First-principles data

* HfTaNb₂N₄ [P6̄m2], ordered P6̄m2 structure with 20% unlike-atom pairs: PBEsol (remark: doubtful: it includes the strain energy of another functional's geometry) total energy with respect to the P6̄m2 configuration with 40% unlike-atom pairs -1.211 meV atom⁻¹